First-principles data

[LAK with a full core hole on r2SCAN geometries] a-In–Ga–Zn–O with cation ratio In:Ga:Zn = 1:3:2, O atom (neighbours Ga at 1.85 Å (which has 5 O), Zn at 1.92 Å (4 O), Zn at 1.94 Å (4 O)), pristine, quenched model 3, 1 eV broadening, energies calibrated against the measured ZnO peak (remark: not checked against measurements; a learned potential made the glass): O K-edge XANES peak height (absolute cross section, peak 1 of 3) = 1.23 Mb, O K-edge XANES peak height (absolute cross section, 2nd of 3 peaks) = 0.47 Mb, O K-edge XANES peak cross-section (peak 3 of 3) = 0.48 Mb
[B3LYP-D4/C-PCM] first intermediate in the aqueous cleavage of the Si-N bond of Si(NHSiH3)2(OH)-NHSiH3 (a cluster model of silicon nitride) by water (helped by F⁻), 3 further explicit waters, etchant at 1 mol/L, associative path; at this point: adduct: distance between the central Si and the leaving N = 1.781 Å
[r²SCAN] amorphous InGaZnO4 (cooled at 3 K/ps), O atom (bonded to 1 In and 3 Zn at 1.98 to 2.14 Å), defect-free, quenched sample 1 (remark: such values missed their lab check; a learned potential made the glass): ¹⁷O C_Q = -1.55 MHz, asymmetry parameter η of the electric field gradient tensor = 0.39
[r2SCAN+rVV10] α-SiO₂(0001) (quartz, bare siloxane termination + 0.7 adsorbed HF per nm²), simulation cell with a 1.44 nm² cross-section parallel to the surface (remark: a rebuilt layer, which a real surface needn't reach): average Bader charge, before surface modification, on surface O atoms that receive 1 added H = -1.68 e, q_O from Bader analysis, averaged over surface O with 1 bonded added H, after modification = -1.50 e, mean interatomic distance, prior to modification, along the O–Si back bonds that stay intact, for surface O binding 1 added H = 1.623 Å, mean bond distance from surface O carrying 1 added H to its back-bonded Si neighbors, intact bonds, after modification = 1.601 Å
[LAK on r2SCAN geometries] a-In–Ga–Zn–O with cation ratio In:Ga:Zn = 5:1:3, Zn atom (bonded to 5 O; to 4 O without the defect; 2.86 Å from the defect) at interstitial H (charge -1; as a hydroxyl; nearest metals Zn at 2.7 Å, In at 2.8 Å, In at 2.8 Å, In at 2.8 Å and Zn at 2.9 Å) (remark: such values missed their lab check; a learned potential made the glass; it may ionize in a larger cell; metals trap two of the electrons, and in HSE06 such forms are almost never as stable as charge +1; includes a lasting rearrangement of the glass): ⁶⁷Zn quadrupolar coupling constant C_Q = -12.0 MHz
[DD-RSH-CAM] zinc-blende boron phosphide (F4̄3m), substitutional Sn on the P site (Sn_P) (remark: this method missed its lab check on levels): ZPL of the conduction-band-to-defect transition (initial charge state 0) = 1.41 eV
[optB88-vdW//rev-vdW-DF2] surface reaction TiCl₄* + AlH₃* → AlH₃Cl* + TiCl₃* on the Al-terminated γ-TiAl(110) surface (remark: this method puts whole depositions too far uphill; a bond is so stretched that an adsorbate may be little more than its pieces): reaction energy E_rxn, non-interacting separate adsorbates = -0.14 eV
[r²SCAN] GaMg (I4₁/a), r²SCAN geometry: product of bulk resistivity and electron mean free path for current along a, with constant mean free path = 14.3 ×10⁻¹⁶ Ω m², ρ₀λ product along c (constant mean free path approximation) = 24.0 ×10⁻¹⁶ Ω m², ρλ product (constant mean free path, from the direction-averaged conductivity) = 16.6 ×10⁻¹⁶ Ω m²